First-principles data

gaseous [W(OEt)5]2 by r2SCAN-D4//PBE0-D3(BJ) (remark: a ground state's spin is unsure) => singlet–triplet splitting, E_S − E_T -41.3 kJ/mol
Nb, niobium-vacancy-assisted migration of niobium-site zinc, path: the lowest for long-range travel by DFT-PBEsol (remark: this method makes the host too soft in shear; an unconfirmed saddle; this method missed its lab check) => migration barrier at a hydrostatic volumetric strain of -1.5% 0.670 eV, migration barrier at a hydrostatic volumetric strain of +1.5% 0.601 eV, minimum hopping barrier among orientations at ε_biaxial = -2% in the (110) plane 0.611 eV, minimum hopping barrier among orientations at ε_biaxial = +2% in the (110) plane 0.597 eV, minimum hopping barrier among orientations at ε = -1% under uniaxial stress σ ∥ [100] 0.649 eV, minimum hopping barrier among orientations at ε = +1% under uniaxial stress σ ∥ [100] 0.646 eV
the gas-phase protolysis AlF3 + HN(CH3)2 → Al(N(CH3)2)F2 + HF by CCSD(T)//ωB97X-D3(BJ) => enthalpy of reaction at 298 K 80.0 kJ/mol
OH-terminated amorphous Al2O3 (7.2 OH nm⁻²), full inhibitor layer of HCOOH (bound by HCOOH + OH* → CHO2* + H2O), inhibitor coverage 4.5 nm⁻² (molecules), 1.11 nm² cell by optB88-vdW//r2SCAN+rVV10 (remark: r2SCAN+rVV10 missed its lab check on layers' densities and losses; one patch of a glass that a learned potential made; sensitive to the site; the slab has a lower form) => mean reaction energy per molecule -0.38 eV, reaction energy for re-adsorption of the most weakly bound molecule -0.02 eV